First-principles data

compound & space group & theory & V/N [Å3/atom] \\
\hline
Sc₃SeTe₂ & C2/m, monoclinic & PET-OMAD-S (machine-learned potential) & 23 \\
Sc₄SnS₃ & Cmmm, orthorhombic & DFT-r2SCAN & 20 \\
In₂TeSe & P2/m, monoclinic & rev-vdW-DF2 & 33 \\
BiSbSSeTe & Pm, monoclinic & r2SCAN+D3(BJ) & 29 \\
Sc4PdIn3 & P4/mmm & DFT-r2SCAN & 21 \\
Sb₆TeSe₃ & Pm, monoclinic & PET-MAD-S 1.6 (machine-learned potential) & 29 \\
LiAgMoO₄ & I4̄, tetragonal & DFT-HSE06 & 16 \\
PbSn₂SSe₂ & Fmmm, orthorhombic & GAM & 30 \\